First-principles data

Crystal, Space group, Theory, Result
MgAg₂La, No. 225, vdW-DF-C09, volume 22.7 Å³/atom
NaCuH₂S₂, No. 5, DFT (PBEsol), computed band gap 2.43 eV
Ge4Se3S, Pm-3m, rSCAN, shear modulus (Hill average) 50.41 GPa; Young's modulus (Hill average) 119.9 GPa; elastic constant C11 176.0 GPa; elastic constant C12 8.53 GPa; elastic constant C44 35.43 GPa; Poisson's ratio (Hill average) 0.189
Si₃C₂Ge, No. 156, GFN1-xTB (tight binding), density of states within about 0.4 eV of the Fermi level 0.280 states/eV per atom